Simulation summary

Formula	System	Method	Remark	Result
reaction Rh(C2H4)2(Cp)* → Rh(C2H4)2* + (Cp)* on Rh(111) precovered with 1.9 (Cp) per nm²	simulation cell of 1.57 nm² in the surface plane	r2SCAN+rVV10//rev-vdW-DF2	the same calculation in rev-vdW-DF2 missed its lab check on clean surfaces' barriers; the energy of spin polarization is rev-vdW-DF2's; only an estimate, as no saddle converged; the slab's lower magnetic state isn't used	activation energy from the adsorbed reactant 0.88 eV
the reaction Ru(C2H5)Cp(CO)2* → Ru(cyclo[CCHCHCHCH])(C2H5)(CO)2* + H* on Ru(0001) precovered with 7.5 NH per nm²	1.59 nm² cell	RPBE//rev-vdW-DF2	the layer has a lower arrangement that the search missed; the reactant is unbound in this method, so this means little	activation energy from the adsorbed reactant 0.96 eV
reaction NiCp(NO)* → Ni(Cp)* + NO* on Ni-terminated δ-Ni2Si(100) (axes b < a < c) precovered with 7.6 H per nm²	simulation cell of 1.05 nm² in the surface plane	RPBE//rev-vdW-DF2	the layer rearranges into a higher form than its reference, and a lower one may exist	activation energy from the adsorbed reactant 0.55 eV; TS energy vs. gas-phase reactant -0.27 eV; transition-state energy relative to that on the clean surface, both referenced to the gas phase 0.63 eV
elementary step CH2NH2* → CH2NH* + H* at the Al/Ru-terminated (110) surface of RuAl	-	RPBE//rev-vdW-DF2	-	activation energy from the adsorbed reactant 0.94 eV
reaction SiBrI3* → SiI3* + Br* on Si-terminated ZrSi2(021) (axes c < a < b)	-	optB88-vdW//rev-vdW-DF2	the same calculation in rev-vdW-DF2 missed its lab check; an adsorbed state has a lower form, perhaps behind a barrier; the surface itself rearranges; only an estimate, as no saddle converged	activation energy from the adsorbed reactant 0.14 eV
reaction (Cp)* → cyclo[CCHCHCHCH]* + H* on Si/Ti-terminated C54-TiSi2(131) (axes a < b < c)	-	rev-vdW-DF2	this method missed its lab check	activation energy from the adsorbed reactant 1.44 eV
the reaction Ni(CH3N(CH3)CH2CHN(CH3)CH3)Cl2* → NiCl2* + CH3N(CH3)CH2CHN(CH3)CH3* on Al/Ni-terminated NiAl(110)	-	RPBE//rev-vdW-DF2	-	activation energy from the adsorbed reactant 0.09 eV
elementary step CH2CHNH2* → CHCHNH2* + H* at the Co/Si-terminated (110) surface of CoSi2	-	r2SCAN+rVV10//rev-vdW-DF2	the same calculation in rev-vdW-DF2 missed its lab check	activation energy from the adsorbed reactant 0.89 eV; TS energy vs. gas-phase reactant -0.91 eV
SiCl4* → SiCl3* + Cl* step on Si-terminated TaSi2(10-12) at a CH3O precoverage of 6.5 nm⁻²	simulation cell of 1.53 nm² in the surface plane	optB88-vdW//rev-vdW-DF2	the same calculation in rev-vdW-DF2 missed its lab check on clean surfaces' barriers; the barrier may be too high, as the path starts above the reactants' lowest state; the surface itself rearranges; the layer rearranges into a higher form than its reference, and a lower one may exist; the barrier may be too low, as DFT didn't follow the whole path	activation energy from the adsorbed reactant 1.24 eV; TS energy vs. gas-phase reactant 0.80 eV
reaction Si3H8* → SiH3SiH2* + SiH3* on Si-terminated IrSi(011) (axes b < a < c) precovered with 7.6 Si per nm²	simulation cell of 1.57 nm² in the surface plane	optB88-vdW//rev-vdW-DF2	the same calculation in rev-vdW-DF2 missed its lab check on clean surfaces' barriers	activation energy from the adsorbed reactant 0.75 eV; Ea,rev (from separately adsorbed products) 1.86 eV; TS energy vs. gas-phase reactant 0.07 eV
reaction MoI* → Mo* + I* on Mo/Si-terminated tetragonal MoSi2(110)	-	rev-vdW-DF2	this method missed its lab check	activation energy from the adsorbed reactant 0.71 eV
surface step Al(CH3)F* → AlF* + CH3* on Al-terminated ZrAl3(110) with the D0₂₃ structure	-	rev-vdW-DF2	this method missed its lab check; the top lies below the separated reactants or products	activation energy from the adsorbed reactant 0.52 eV
the reaction SiH2OCH(CH3)2* → SiHOCH(CH3)2* + H* on Si/Ti-terminated Ti5Si3(0001)	-	RPBE//rev-vdW-DF2	the program warned about an electronic state; the barrier may be too low, as DFT didn't follow the whole path	activation energy from the adsorbed reactant 0.75 eV
the reaction CF2* → CF* + F* on Pt(111)	-	r2SCAN+rVV10//rev-vdW-DF2	the same calculation in rev-vdW-DF2 missed its lab check	activation energy from the adsorbed reactant 0.73 eV
NiCl2* dissociation to NiCl* and Cl* on the Ni/Si-terminated NiSi(111) surface at a preadsorbed H coverage of 2.6 nm⁻²	simulation cell of 1.16 nm² in the surface plane	r2SCAN+rVV10//rev-vdW-DF2	the same calculation in rev-vdW-DF2 missed its lab check on clean surfaces' barriers; the layer rearranges into a higher form than its reference, and a lower one may exist; it may split as it lands	activation energy from the adsorbed reactant 0.63 eV
reaction Ta((CH3)3CN)(N(CH3)2)3(NH2)* → Ta((CH3)3CN)(N(CH3)2)3* + NH2* on N-terminated ε-TaN(10-11)	-	r2SCAN+rVV10//rev-vdW-DF2	the same calculation in rev-vdW-DF2 missed its lab check	activation energy from the adsorbed reactant 0.23 eV